First-principles data

| compound | space group | case | functional | remark | principal ⁷⁵As hyperfine value (smallest in size) [MHz] | principal ⁷⁵As hyperfine value (middle in size) [MHz] | principal ⁷⁵As hyperfine value (largest in size) [MHz] |
|---|---|---|---|---|---|---|---|
| zinc-blende GaAs | F-43m | Be on Ga's site next to O on As's site, charge -1, spin 1/2, about Cs symmetry, nucleus: As with 4 Ga at 2.44 to 2.46 Å, 2.46 Å from the atom with the most spin | HSE06 hybrid DFT | this charge is never the stable one; the isotropic part lacks core polarization; in a test radical the isotropic part was over 25% off the all-electron value | 81.8 | 86.5 | 139 |